Calculated properties

Crystal	System	Method	Remark	Distance from the attacked Si to the leaving Si [Å]	Distance from the attacked Si to the molecule's Cl [Å]	Distance from the molecule's Cl to the transferred H [Å]	Distance from the leaving Si to the transferred H [Å]
H12Si108 model of a-Si:H with 10% H	reaction Si-Si + HCl → Si-Cl + H-Si of one molecule with one Si-Si bond, at one 2.33 Å bond picked for a low transition state, with the attacked Si bonded to 4 Si, and the leaving Si to 4 Si at angles of 89°, 111° and 134° to the bond, in the product	r2SCAN+rVV10	a learned potential made the glass	2.83	2.22	2.54	1.55